First-principles data

crystal  case  method  remark  vertical defect level above the valence band edge of amorphous InGa3Zn2O8, charge state +1 to +2 [eV]  relaxation energy after the vertical transition from charge +1 to +2 [eV]  ΔQ between the relaxed geometries of charge states +2 and +1 [amu^½ Å]
O-vacancy defect near the interface of an amorphous HfO2 film on amorphous InGa3Zn2O8  layer: amorphous InGa3Zn2O8, distance from interface 2: 5.0 Å, bonded atoms: 2 Ga + 1 In  HSE06  one site in one model; one charge is only metastable; a nearby site is lower; a lower state of another sort isn't counted; includes a wider rearrangement of the stack; not converged with the cell's size; a lower structure may be missing; this method missed its lab check; includes rebonding  1.26  3.04  30.2
an O vacancy near the interface of amorphous Al2O3 on amorphous InGa3Zn2O8  1.2 Å into the amorphous Al2O3 from interface 1, at a site bonded to 2 Al + 1 Ga  HSE06  one site in one model; one charge is only metastable; a nearby site is lower; a lower state of another sort isn't counted; includes a wider rearrangement of the stack; not converged with the cell's size; a lower structure may be missing; this method missed its lab check; includes rebonding  1.18  2.35  11.4